First-principles data

crystal  symmetry  system  method  remark  result
clean (110) surface of tungsten  -  O atom (in C4O4W; bonded to C, and to W of the surface) of the adsorbed product of the step W(CO)5* → W(CO)4* + CO* (earlier: W(CO)6 dissociates at its bond to CO), surface coverage 0.88 nm⁻²  r2SCAN+rVV10  the product may have lower forms  d(O–C) 1.32 Å; r(O_ads–W_surf) 2.04 Å; vertical distance above the highest heavy atom of the adsorbate-free surface 2.1 Å
gaseous RhH(PH2)Cl3  -  -  PW6B95-D3(BJ)//ωB97X-D3(BJ)  a ground state's spin is unsure; a species has a lower, rearranged form  triplet energy relative to the singlet state 2.2 kJ mol⁻¹
a-Ga-Zn-O (cation ratio Ga:Zn = 1:1)  -  O atom (neighbours Ga at 1.82 Å (which has 4 O), Zn at 1.93 Å (4 O), Zn at 1.97 Å (3 O); 3.02 Å from the defect) at interstitial H (charge -1; as H on metal; nearest metals Zn at 1.6 Å, Zn at 1.8 Å, Ga at 2.8 Å, Zn at 2.9 Å and Zn at 2.9 Å)  r2SCAN  not checked against measurements; a learned potential made the glass; usually not the lowest form at this charge; without the cell's charged background, about 0.2 eV higher per unit of positive charge; with the core hole its sign may differ  initial-state contribution to the O 1s binding energy shift from the average over O atoms in the defect-free film -0.51 eV; initial-state contribution to the O 1s binding energy shift, referenced to the same atom with no defect present -0.97 eV
ferroelectric LiNbO3  R3c  Pd on Nb's site  r2SCAN with HSE06 band edges  less sure for a partly filled d or f shell; a charge may not be stable; the host's gap is unsure  E(2+/+) - E_VBM 1.23 eV; E_CBM - E(2+/+) 3.80 eV; E(-/2-) - E_VBM 3.16 eV; E_CBM - E(-/2-) 1.87 eV; E(2-/3-) - E_VBM 3.30 eV; E_CBM - E(2-/3-) 1.73 eV
alpha-calcium fluoride  -  complex of a Na dopant on a Ca site and the F self-interstitial (Na_Ca–Fᵢ), charge 0, Cs symmetry, atom: the defect's Na, with 7 F as neighbours  r2SCAN  the structure may be metastable in r2SCAN; the structure changed as it relaxed  Einstein frequency along the stiffest axis (all other atoms fixed) 291 cm-1; Einstein-oscillator wavenumber ν̃_E for one atom vibrating along its second-stiffest axis in an otherwise rigid lattice 201 cm-1; single-atom vibrational frequency in the softest direction with all other atoms frozen 144 cm-1
surface reaction CH₃OH* → CH₃* + OH* on the (211) facet of Rh precovered with 1.7 acac nm⁻²  -  1.78 nm² cell, acac: acetylacetonate  optB88-vdW//rev-vdW-DF2  not checked against measurements  ΔE_rxn (species adsorbed separately) -0.58 eV
aqueous oxidation of the Ge-Ge bond of GeH3-GeH3 (a cluster model of germanium) by H2O2 with HF  -  microsolvated by 3 additional waters, 1 M etchant with its components preassociated, oxidation in a single step  LC-ωPBE-D3(BJ)/SMD//B3LYP-D4  this method missed its lab check; the change with temperature is unreliable; B3LYP-D4 and ωB97M-V disagree, so the saddle may be misplaced; ωB97M-V's barriers for Ge and SiGe are far above those from measured etch rates  log10 of the per-bond transition state theory rate in s⁻¹ at 80 °C with 1 M preformed etchant complex -17.5
cubic tantalum nitride (TaN)  Fm3̄m  free-standing 0.59 nm diameter [110] nanowire, 8 atoms per unit cell, composition Ta₄N₄  RPBE on rescaled r2SCAN geometries  this method missed its lab check on elements' work functions  Φ 3.85 eV
ZrSiO4  I41/amd  F on O's site next to a vacancy of O, charge -1, atom: Zr with 6 O at 2.12 to 2.30 Å and 1 F at 2.28 Å, 2.3 Å from the defect  r2SCAN  -  ground-state Bader charge of Zr 2.52 e; change in Zr Bader charge relative to the perfect crystal -0.23 e
2H-aluminum nitride  -  complex of a Zr dopant on an Al site and a missing N atom (Zr_Al–V_N), charge +1, spin 1/2, about Cs symmetry, nucleus: N with 4 Al at 1.88 to 1.89 Å, 3.7 Å from the atom with the most spin, mean of 2 alike  r2SCAN on HSE06 geometries  in a test radical the isotropic part was over 25% off the all-electron value  isotropic ¹⁴N hfcc 10.7 MHz; dipolar hyperfine coupling T of ¹⁴N (A∥ = A_iso + 2T) 1.55 MHz
HfSiO4  I41/amd  F on O's site next to Ti on Hf's site, charge 0, spin 1/2, about Cs symmetry, nucleus: O with 1 Si at 1.63 Å, 1 Ti at 2.11 Å and 1 Hf at 2.25 Å, 2.11 Å from the atom with the most spin, mean of 2 alike  HSE06  -  a_iso(¹⁷O) 4.40 MHz; axial component of the ¹⁷O hyperfine tensor, (A∥ − A_iso)/2 -0.44 MHz; Voronoi atomic spin population ρ 0.001 electrons; s-projected spin magnetization within the atom's PAW sphere -0.001 electrons; l = 1 component of the spin population in the atom's PAW sphere -0.004 electrons
dangling bond of a carbon antisite (top-layer silicon site, bonded to three carbon atoms) near the polar-face 4H-SiC–SiO₂ interface of model 4  -  0.9 Å into the 4H-SiC from interface 1, the Si face, (0001), of 4H-SiC against SiO2, total charge 0, reaction: C-Cl + H2O → C-OH + HCl  r2SCAN  one path at one site in one model; an end point may not be fully relaxed; the path dips below its start; only H's modes are counted, with one too many at the saddle; not checked against measurements  ZPE(TS) − ZPE(initial state), H isotope -0.025 eV; ZPE correction to the forward barrier (D) -0.017 eV; zero-point energy correction to the reverse barrier for hydrogen 0.081 eV; zero-point contribution to the barrier of the back reaction with deuterium 0.057 eV; reaction-energy shift from zero-point motion for ¹H -0.105 eV; ZPE correction to ΔE_rxn with D in place of H -0.074 eV